Simulation summary

When Zn3Y2O6 in R3m is calculated with r2SCAN (remark: doubtful), the hole mass (harmonic mean over directions) is 1.960 m_e.